Calculated properties

NaLi2AgIn2Ga2S8 (C2, No. 5) by PBEsol+D3(BJ) (remark: doubtful: it includes the strain energy of another functional's geometry) => energy of mixing from NaLiInGaS4 and LiAgInGaS4 in the I-4 structure 3.614 meV/atom